Calculated properties

gallium arsenide, $\mathrm{Ru_{i}}$, charge +2, atom: As with 4 Ga at 2.49 to 2.50 Å and 1 Ru at 2.80 Å, 2.8 Å from the defect; r²SCAN; Bader charge of As (ground state): -0.66 e; change in the Bader charge of As (from the perfect crystal): 0.01 e